Calculated properties

Within optPBE-vdW, the (010) surface of La2NiTiO6 in P21/c (8.3 Å film) is found to have an EA of 4.54 eV.
Within GGA-PBEsol, Ag2TlAsS4 (010) in I222 (16.9 Å thin film) (remark: doubtful: the cells may differ in a second way, such as a distortion that only some of them made, so their differences needn't come from the stated change) is found to have an EA of 4.54 eV.
Ag2HgSiSe3Te (010) in Cm (4.2 Å thin film) was studied in HISS+SOC, where its EA equals 3.41 eV.
Within HSE, Ti2Pt2InBi (110) in I-42d (4.4 Å thin film) is found to have an EA of 3.94 eV.
Within DFT-LDA, ordered CdS0.2Te0.8 (010) in Cm (4.5 Å thin film) is found to have an EA of 3.57 eV.
A two-dimensional structure of MnPd2O6 in P-31m (2-layer) was studied in DFT-LDA, where its EA equals 6.91 eV.
Within N12-SX, the (100) surface of Ba2CaS3 in Immm (6.4 Å film) is found to have an EA of 1.81 eV.
Within HSE, the (100) surface of In5As4Sb in Imm2 (6.6 Å film) is found to have an EA of 4.27 eV.
HfNH (110) in F-43m (7.0 Å thin film) was studied in TASK, where its EA equals 1.38 eV.
MgTiO3 (100) in P-1 (10.0 Å thin film) was studied in WC, where its EA equals 1.89 eV.
Within GGA-PBEsol, AgMnO4 (010) in P21/c (4.2 Å thin film) is found to have an EA of 5.43 eV.
anti-CdCl2-type Cs2O (11-20) (12.4 Å thin film) was studied in PBE0@PBE, where its EA equals 0.87 eV. As measured, Cs2O (R-3m) has an electron affinity of 0.6 eV.
Within r²SCAN, a sheet of PbI2 is found to have an EA of 3.76 eV.
Within r2SCAN+SOC, ZnInAsSe (11-20) in R3m (16.7 Å thin film) is found to have an EA of 4.18 eV.
A two-dimensional structure of LiO2Cl in P42/ncm (1-layer) was studied in MVS, where its EA equals 1.16 eV.
Within HISS, Ba2BiNbO6 (010) in C2/m (9.0 Å thin film) is found to have an EA of 3.15 eV.